Calculated properties

When the reaction O-Fe(C5H5)* + H2S → O-Fe(SH)* + CpH (co-reactant's ligand exchange; following O-H* + FeCp2 → O-Fe(C5H5)* + CpH; the grafted Fe is bonded to one O and one OH of the surface) on α-cristobalite SiO$_2$(101) with single silanols (one OH per surface Si) at 4.9 per nm² (1.63 nm² cell) is calculated with transition-state theory on RPBE//r2SCAN+rVV10 (remark: r2SCAN+rVV10 missed its lab check on barriers), the lg(r/s⁻¹) per free surface site, gas → TS, 1 Torr, 100 °C is -3.4, the lg(r/s⁻¹) per free surface site, gas → TS, 1 Torr, 200 °C is -2.3, the lg(r/s⁻¹) per free surface site, gas → TS, 1 Torr, 300 °C is -1.5 and the lg(r/s⁻¹) per free surface site, gas → TS, 1 Torr, 400 °C is -0.9.